Simulation summary

With optB86b-vdW, we obtain for a 4-layer stack of WS2 in AbA BcB CbC BcB stacking (sites lettered from the bottom, anions in capitals) (remark: not checked against measurements) a separation of the closest atomic planes of layers 1 and 2 (numbered bottom to top) of 3.066 angstrom, a separation of the closest atomic planes of layers 2 and 3 (numbered bottom to top) of 3.071 angstrom and a separation of the closest atomic planes of layers 3 and 4 (numbered bottom to top) of 3.074 angstrom.
Calculations on a 5-layer stack of WSe2 in AbA BaB CbC BcB CbC stacking (stacking listed bottom to top, anions in uppercase) with DFT-LDA (remark: not checked against measurements) yield a separation of the closest atomic planes of layers 1 and 2 (numbered bottom to top) of 3.066 angstrom, a separation of the closest atomic planes of layers 2 and 3 (numbered bottom to top) of 3.092 angstrom, a separation of the closest atomic planes of layers 3 and 4 (numbered bottom to top) of 3.075 angstrom and a separation of the closest atomic planes of layers 4 and 5 (numbered bottom to top) of 3.067 angstrom.